Computed values

orthorhombic ScIrGa (Pnma, #62) / PET-MAD-S 1.6 (machine-learned potential) (remark: without LO-TO splitting) / highest-frequency Γ mode without LO–TO splitting: 258 cm-1
orthorhombic ZrNbSi4 (F222, #22) / revTPSS / N(E) within ~0.4 eV of EF: 0.254 states/eV per atom
tetragonal SrAu2ZnSn (I-4m2, #119) / SG4 / N(E) within ~0.2 eV of EF: 0.495 states/eV per atom
orthorhombic Sr2IrPtSn4 (Amm2, #38) / r²SCAN / V/N: 24.8 Å³ per atom
cubic TiFe4Zn (F-43m, #216), Fe_Zn× defect, cell size N_atoms = 24 / AM05 (remark: doubtful) / N(E) within ~0.4 eV of EF: 0.876 states/eV per atom / spin polarisation of the electronic states near the Fermi level: -13.48 % / M_tot per cell: 28.94 μB / largest on-site spin moment: 2.861 μB
orthorhombic La2Cu2O5 (Pbam, #55), Cd_Cu defect, 1 out of 8 / r²SCAN (remark: doubtful: the cells may be in different spin or electronic states, so their differences needn't come from the stated change) / substitution energy: 0.21 eV
tetragonal Pd2Ag2Al (I4/mmm, #139) / r²SCAN / N(E) within ~0.4 eV of EF: 0.263 states/eV per atom
monoclinic Ge2Si5C (Cm, #8), (0 1 0) facet, slab thickness = 3.7 Å / r²SCAN / surface energy σ: 0.98 J/m²